Crystal  Case  Functional  Remark  Band composition (share of the assigned motion) [%]
(101) surface of α-cristobalite SiO$_{2}$ with 4.9 Q³ silanols/nm²  band of the bend of OH bonded to Hf and Si (one mode per cell) at the reacting site after the step Hf-O-H* + Hf(NMe2)4 → Hf-O-Hf(NMe2)3* + HNMe2 (earlier: HfCl4 binds at O-H and loses Cl as HCl, then H2O replaces the grafted group's Cl with OH, releasing HCl (three times)), 1.6 nm² surface cell  r²SCAN+rVV10  the product may have lower forms  69